- a Si dangling bond (backed by three O) near the interface of SiO2 on Si(001) (model 3), 3.6 Å into the amorphous SiO2 from interface 2, total charge 0, reaction: Si• + HF → Si-F + H: RPBE + transition-state theory with a kT/h prefactor (remark: one path at one site in one model; the released atom ends up bonded, not free; not checked against measurements) log10 of the ZPE-corrected forward rate constant in s⁻¹ at 125 °C 3.6, log10 of the ZPE-corrected forward rate constant in s⁻¹ at 400 °C 7.6
- CH3CHO adsorbed on the Mo (110) facet: rev-vdW-DF2 shortest C-Mo distance (adsorbate C, surface Mo) 2.32 Å, shortest H-Mo distance (adsorbate H, surface Mo) 1.98 Å, shortest O-Mo distance (adsorbate O, surface Mo) 2.08 Å, longest C–H bond in the adsorbed species 1.17 Å, C-C bond length of the adsorbed species 1.52 Å, C–O bond length in the adsorbate 1.44 Å
- 3-layer stack of BN in Ab Bc Ab stacking, registry given bottom first, anions in caps: rev-vdW-DF2 with spin-orbit coupling (remark: not checked against measurements) valence-band maximum (VBM) at K vs. vacuum above the slab -6.030 eV, proportion of the valence-band-edge state localised in layer 1 from the bottom 50 %, proportion of the valence-band-edge state localised in layer 2 from the bottom 0.00 %, proportion of the valence-band-edge state localised in layer 3 from the bottom 50 %, E_CBM at M w.r.t. the vacuum above the top surface -1.685 eV, layer-projected weight of the conduction band minimum (CBM) on layer 1 from the bottom 17 %
- MeOH adsorbed on bare Si(100), with buckled dimers (p(2×2)), 0.85 intact molecules per nm²: r²SCAN+rVV10 adsorbate net charge from Bader analysis -0.05 e, adsorbate-induced shift of the vacuum level -0.78 eV